DFT results

Within PBEsol on HSE06 geometries, ruthenium substituting for titanium (RuTi) in rutile (titania) (charge 0, spin 1, about D2h symmetry, nucleus: Ti with 6 O at 1.91 to 1.99 Å, 2.93 Å from the atom with the most spin, mean of 2 alike) (remark: hardly checked against measurements for such a metal) is found to have an isotropic hyperfine parameter a for ⁴⁷Ti of 0.23 MHz and an axial component of the ⁴⁷Ti hyperfine tensor, (A∥ − a_iso)/2 of -0.15 MHz.